First-principles data

1. Ba₂Sr₃Au₂O₈ [Fmm2, #42]: PBEsol volume 15.8 Å^3/atom
2. ScTaO4 [P2/m], sheet, 2 layers: HSE06+D3(BJ) theoretical minimum direct band gap 5.123 eV